Crystal, Space group, System, Theory, IP [eV]
orthorhombic Mg1 Te1, "Pmmn, orthorhombic", "(010) surface plane, d_slab = 14.0 Å", BLYP, 5.24